First-principles data

r²SCAN run on CsNaAg2Se2 [P-3m1] finished: mean electron effective mass = 0.10 electron masses
GGA-PBEsol run on Zr4Rh4AsP3 [P-43m, cubic] (remark: doubtful) finished: mean electron effective mass = 0.39 electron masses
r²SCAN run on Sr4N2HBr [R-3m] finished: mean electron effective mass = 0.79 electron masses
r2SCAN+rVV10 run on Ba4Li3AgSb4 [Imm2] (remark: doubtful) finished: mean electron effective mass = 0.34 electron masses
r²SCAN run on K2AlH5 [P4/mmm] finished: mean electron effective mass = 0.50 electron masses
r²SCAN run on Ca2PbSe3 [P-3m1, trigonal] finished: mean electron effective mass = 0.27 electron masses
r2SCAN-L run on CsNbOBrCl3 [P1, triclinic] (remark: doubtful) finished: mean electron effective mass = 3.53 electron masses
HSE run on Li2ZnSnSeTe3 [Cm, monoclinic] finished: mean electron effective mass = 0.24 electron masses
r2SCAN+D3(BJ) run on Sn3ZnO4 [Amm2, orthorhombic] finished: mean electron effective mass = 0.35 electron masses
r²SCAN run on SnPbTi2O6 [I4mm, tetragonal] (remark: doubtful) finished: mean electron effective mass = 1.08 electron masses
GGA-PBEsol run on Cd6S4TeSe [Cm] finished: mean electron effective mass = 0.09 electron masses
AM05 run on SrLiSb [P-6m2, hexagonal] (remark: doubtful: the gap is so narrow that the bands may be inverted) finished: mean electron effective mass = 0.60 electron masses
HSE run on Rb2SnCl4Br2 [I4/mmm, tetragonal] finished: mean electron effective mass = 0.45 electron masses
PBEsol+D3(BJ) run on Mg2Hg2Se3S [Pm, monoclinic] finished: mean electron effective mass = 0.08 electron masses
r²SCAN run on CsLuO2 [P63/mmc, hexagonal] finished: mean electron effective mass = 0.44 electron masses
TPSS run on ScNbO4 [Pnc2, orthorhombic] finished: mean electron effective mass = 2.45 electron masses
GGA-PBEsol run on RbZnP [P63/mmc] finished: mean electron effective mass = 0.14 electron masses
r²SCAN run on Cu2Au2SnPbO4 [C2, monoclinic] finished: mean electron effective mass = 0.44 electron masses
MS2 run on RbKAuP [P21/m, monoclinic] finished: mean electron effective mass = 0.28 electron masses
r²SCAN run on VNO5 [P4/nmm, tetragonal] finished: mean electron effective mass = 2.97 electron masses
GGA-PBEsol run on HgZn7S4Se4 [P3m1, trigonal] finished: mean electron effective mass = 0.09 electron masses
r²SCAN run on NaScS2O8 [P-3m1] (remark: doubtful) finished: mean electron effective mass = 1.32 electron masses
r²SCAN run on Be2ZnCdTe4 [Pm, monoclinic] finished: mean electron effective mass = 0.40 electron masses
r²SCAN run on CsNa2H3 [Immm, orthorhombic] (remark: doubtful) finished: mean electron effective mass = 0.52 electron masses